aqueous [WO2F3(OH)]²⁻, octahedral, singlet; B3LYP-D4/C-PCM with 12 explicit outer waters; average bond distance r(W–F) 2.025 angstrom; mean distance from tungsten to its oxo oxygen atoms 1.768 angstrom; mean bond length ⟨W–OH⟩ 1.916 angstrom; number of hydrogen bonds donated to outer-sphere water molecules 1; count of accepted hydrogen bonds from outer-sphere water 7